DFT results

Calculations on an Au atom occupying a Zn lattice site in Cu7Zn [Fm-3m] (1 of 4 replaced) with DFT (r2SCAN) yield an electronic density of states near the Fermi level (within about 0.4 eV) of 0.279 states/eV per atom.

With DFT (PBEsol), we obtain for ordered AlP0.5As0.5 (11-20) [P-6m2] (7.3 Å thick film) an E_surf of 0.68 J m⁻².

With PBEsol+U, we obtain for a Fe atom occupying a Mo lattice site in tetragonal BaMoO4 (1 of 4 replaced) a net spin magnetic moment per cell of 1.999 Bohr magnetons and a largest local spin magnetic moment μ_spin of 1.563 Bohr magnetons.

With HISS, we obtain for NaGaAs (0 0 1) [C2/m] (7.1 Å thick film) an IP of 3.38 eV.

With hybrid DFT (HSE06), we obtain for Ag substituting for Al in V2AlC MAX phase [P63/mmc] (1 in 8) an electronic density of states near the Fermi level (within about 0.4 eV) of 0.441 states/eV per atom.

With hybrid DFT (HSE06), we obtain for B substituting for Ge (site 1 of 9) in Ge9Si5 [Imm2] (1 in 18) (remark: doubtful: it includes the strain energy of another functional's geometry) a substitution energy E_sub of 1.19 eV.

With rMGGAC, we obtain for NbMoSe4 [Cm] an electronic density of states near the Fermi level (within about 0.4 eV) of 0.384 states/eV per atom.

Calculations on La3Sb [Pm-3m] with DFT (r2SCAN) yield an electronic density of states near the Fermi level (within about 0.4 eV) of 1.128 states/eV per atom.

With r2SCAN+SOC, we obtain for Ag substituting for Mg in Mg2Sc2Au3Zn [P-4m2] (1 in 8) an electronic density of states near the Fermi level (within about 0.4 eV) of 0.463 states/eV per atom.

Calculations on Cd substituting for Al in Ac2VAlO6 [Fm-3m] (1 in 4) with DFT (r2SCAN) (remark: doubtful: the run may have ended in a false, metastable or unconverged electronic or spin state) yield an electronic density of states near the Fermi level (within about 0.4 eV) of 0.282 states/eV per atom and a spin polarisation of the electronic states near the Fermi level of 100 %.

With PET-OMat-S (machine-learned potential), we obtain for ordered BaLaSb0.5As0.5 [Cmcm] a V/N of 36.6 Å³ per atom.

With DFT (r2SCAN), we obtain for a Hf atom occupying a Ti lattice site in Ti8Co2PdSb4 [C2] (1 of 16 replaced) an a-axis length of 11.51 Å, a b lattice parameter of 10.35 Å, a cell parameter along the c axis of 4.947 Å, an average bond length at the dopant site (2 nearest neighbors) of 2.620 Å and a change in average atomic volume of 1.049 %.

With hybrid DFT (HSE06), we obtain for a freestanding sheet of CuB2C8N8 an a-axis length of 7.192 Å, a b lattice parameter of 13.31 Å and a thickness d from the bottommost to the topmost atom of 9.864 Å.

With hybrid DFT (HSE06), we obtain for Sr2CuFeO3S (1 0 0) [P4/nmm] (9.6 Å thick film) (remark: doubtful: a reported test of magnetic order or of stability may not show what is said of it) a net magnetization of 0.62 Bohr magnetons per atom.

With HSE12, we obtain for TiTaMo2 (0 0 1) [Cmcm] (9.0 Å thick film) (remark: doubtful: it includes the strain energy of another functional's geometry) an E_surf of 2.54 J m⁻².

Calculations on a neutral Cl vacancy (4-fold site) in KNa2SbCl6 [R3] (calculated in a cell of 30 atoms) with MS0 yield a computed maximum bandgap in the neighbourhood of the Fermi energy of 1.270 eV and a computed HOMO-LUMO gap of 1.142 eV.

With DFT (PBEsol), we obtain for an Al atom occupying an In lattice site in SrLa2InN [P2/m] (1 of 6 replaced) an electronic density of states near the Fermi level (within about 0.4 eV) of 0.635 states/eV per atom.

Calculations on a neutral Al vacancy (site 3 of 3) in ordered In0.25Al0.75P0.75As0.25 [Pmm2] (calculated in a cell of 32 atoms) with DFT-LDA yield a largest local spin magnetic moment μ_spin of 0.123 Bohr magnetons.

Calculations on NbRh3 (1 1 1) [Pm-3m] (4.4 Å thick film) with DFT-LDA yield an electronic density of states near the Fermi level (within about 0.2 eV) of 1.168 states/eV per atom.

With DFT (r2SCAN), we obtain for the (010) surface of AuAsTe [Cm] (10.0 Å film) an electronic density of states near the Fermi level (within about 0.2 eV) of 0.350 states/eV per atom.

Calculations on an As atom occupying a Te lattice site (site 1 of 2) in ordered ZnS0.375Se0.375Te0.25 [P3m1] (1 of 6 replaced) with r2SCAN+D3(BJ)-ATM yield a substitution energy E_sub of 0.75 eV.

With DFT (r2SCAN), we obtain for TaPtSi [F-43m] an electronic density of states near the Fermi level (within about 0.4 eV) of 1.005 states/eV per atom.

Calculations on the (100) surface of LaPt2Ge [Pnma] (3.8 Å film) with HISS yield a computed band-gap energy of 0.00 eV.

With r2SCAN+rVV10, we obtain for TaNb4VC3 [P3m1] an electronic density of states near the Fermi level (within about 0.4 eV) of 0.412 states/eV per atom.

With hybrid DFT (HSE06), we obtain for a Cd atom occupying a Ga lattice site (4-fold site) in Ga3S4 [I4_1/amd] (1 of 12 replaced) (remark: doubtful: it includes the strain energy of another functional's geometry) a substitution energy E_sub of -0.82 eV.

With PBEsol+DMFT, we obtain for NbWPtAl3 [R3m] a largest local d moment surviving at long times in the paramagnet of 0.008 Bohr magnetons, a largest instantaneous d-shell magnetic moment of 1.727 Bohr magnetons and a quasiparticle mass enhancement 1/Z of 1.038.

Calculations on beta-FeB [Pnma] with BLYP yield a computed band-gap energy of 0.00 eV. In experiments on FeB (Pnma), the band gap is 0 eV (a metal, no gap).

With HSE12s+SOC, we obtain for LaAl2Sn2 [Fmmm] a V/N of 25.2 Å³ per atom.

Calculations on Y2HfO5 [C2/c] with hybrid DFT (HSE06) yield a computed maximum bandgap in the neighbourhood of the Fermi energy of 6.247 eV and a computed HOMO-LUMO gap of 6.247 eV.

With DFT (PBEsol), we obtain for SrHOI [P6_3mc] a heat of formation of -1.96 eV/atom.

Calculations on Ti3InN (1 0 0) [C2/m] (17.7 Å thick film) with hybrid DFT (HSE06) yield an electron work function of 3.90 eV.

With r2SCAN-L, we obtain for a Se atom occupying a Te lattice site in Pd7GaAs2Te2 [I4/mmm] (1 of 4 replaced) a substitution energy E_sub of 0.18 eV.